With PBEsol, we obtain for NiCd2H4 (Cmmm, No. 65) (on the lattice of Mg2NiH4) a mean nearest-neighbour distance of 1.721 angstrom and an avg. NN distance at the Cd site (8 neighbors) of 2.262 angstrom.
With PBEsol, we obtain for Tl2LiBiCl6 (P4/mmm) (on the lattice of Cs2LiBiCl6) a mean nearest-neighbour distance of 2.783 angstrom and an avg. NN distance at the Tl site (17 neighbors) of 3.928 angstrom.
Calculations on Al2PAs (R3m) (+2.4% biaxial strain in the (0001) plane, other dimensions held) with PBE yield a mean nearest-neighbour distance of 2.441 angstrom, a shortest center-to-vertex distance in the As coordination polyhedron of 2.495 angstrom and a longest As–neighbour distance in the first coordination sphere of 2.499 angstrom.
Calculations on ScY2NaS4 (C2/m, No. 12) (+3% uniaxial strain along [010], other dimensions held) with PBE yield a mean nearest-neighbour distance of 2.711 angstrom, a shortest center-to-vertex distance in the Na coordination polyhedron of 2.756 angstrom and a longest Na–neighbour distance in the first coordination sphere of 2.843 angstrom.
With PBE, we obtain for NiPdCo (P3m1, No. 156) (-3% biaxial strain in the (11-20) plane, other dimensions held) a mean nearest-neighbour distance of 2.447 angstrom, a shortest center-to-vertex distance in the Ni coordination polyhedron of 2.384 angstrom and a longest Ni–neighbour distance in the first coordination sphere of 2.632 angstrom.
Calculations on Rb3GaO3 (C2/m) (on the lattice of K3GaO3) with PBEsol yield a mean nearest-neighbour distance of 2.188 angstrom and an average Rb-site bond length (first coordination sphere) of 2.808 angstrom.
Calculations on AlGaIn2As4 (R3m, No. 160) (-2.25% uniaxial strain along [0001], other dimensions held) with LDA yield a mean nearest-neighbour distance of 2.471 angstrom, a shortest center-to-vertex distance in the Al coordination polyhedron of 2.419 angstrom and a longest Al–neighbour distance in the first coordination sphere of 2.479 angstrom.
Calculations on CdTe (+3% shear strain between [110] and [001]) with PBEsol yield a mean nearest-neighbour distance of 2.804 angstrom, a shortest center-to-vertex distance in the Cd coordination polyhedron of 2.804 angstrom and a longest Cd–neighbour distance in the first coordination sphere of 2.820 angstrom.
Calculations on Pb3AgAu (C2, No. 5) (on the lattice of AuAgSn3) with r²SCAN yield a mean nearest-neighbour distance of 2.815 angstrom and an average Pb-site bond length (first coordination sphere) of 2.962 angstrom.
With PBEsol, we obtain for an ultrathin sheet of SnSb2Te4 (+1.5% uniaxial strain in its plane, at right angles to a shortest lattice vector) a mean nearest-neighbour distance of 3.041 angstrom, a thickness excluding van der Waals radii of 10.95 angstrom, a shortest center-to-vertex distance in the Te coordination polyhedron of 2.982 angstrom, a longest Te–neighbour distance in the first coordination sphere of 3.163 angstrom and an in-plane strain perpendicular to the loading direction of -0.356 %.
With PBEsol, we obtain for Ti3GeO8 (Cm) (+3% biaxial strain in the (100) plane, other dimensions held) a mean nearest-neighbour distance of 1.942 angstrom, a shortest center-to-vertex distance in the Ti coordination polyhedron of 1.941 angstrom and a longest Ti–neighbour distance in the first coordination sphere of 2.019 angstrom.
With PBEsol, we obtain for Nb5TaAsP5 (Cm, No. 8) (+1.5% shear strain between [001] and [010]) a mean nearest-neighbour distance of 2.513 angstrom, a shortest center-to-vertex distance in the P coordination polyhedron of 2.501 angstrom and a longest P–neighbour distance in the first coordination sphere of 2.565 angstrom.
Calculations on CdSiAs2 (I-42d, No. 122) (on the lattice of ZnSiAs2) with PBEsol yield a mean nearest-neighbour distance of 2.352 angstrom and an avg. NN distance at the Cd site (4 neighbors) of 2.524 angstrom.
Calculations on GaSc2N3 (C2/m, No. 12) (-3% uniaxial strain along [100], other dimensions held) with PBE yield a mean nearest-neighbour distance of 2.161 angstrom, a shortest center-to-vertex distance in the Ga coordination polyhedron of 2.115 angstrom and a longest Ga–neighbour distance in the first coordination sphere of 2.284 angstrom.
Calculations on an ultrathin sheet of Fe2AsCl (+0.8% uniaxial strain along a shortest lattice vector) with PBEsol yield a mean nearest-neighbour distance of 2.402 angstrom, a thickness excluding van der Waals radii of 3.417 angstrom, a shortest center-to-vertex distance in the Fe coordination polyhedron of 2.399 angstrom, a longest Fe–neighbour distance in the first coordination sphere of 2.412 angstrom and an in-plane strain perpendicular to the loading direction of -0.900 %.
Calculations on Pb4S2SeTe (Pm) (+2.25% biaxial strain in the (100) plane, other dimensions held) with rev-vdW-DF2 yield a mean nearest-neighbour distance of 2.934 angstrom, a shortest center-to-vertex distance in the S coordination polyhedron of 2.835 angstrom and a longest S–neighbour distance in the first coordination sphere of 3.346 angstrom.